Compound; System; Functional; Remark; out-of-plane IR intensity per cell [km/mol]
Q³ α-cristobalite SiO2(101) surface (4.9 SiOH nm⁻²); "band of the bend of OH bonded to Si (mixed with the Si-O stretch of OH bonded to Si; motion of the slab's own bonds; the higher in wavenumber of 2 such; one mode per cell) at the reacting site before the step O-SiMe3* + AlMe2(OiPr) → O-AlMe(OiPr)* + SiMe4 (earlier: SiMe3(NMe2) binds at O-H and loses NMe2 as HNMe2), slab model with a cell area of 1.6 nm²"; PBEsol; not checked against measurements; 5.0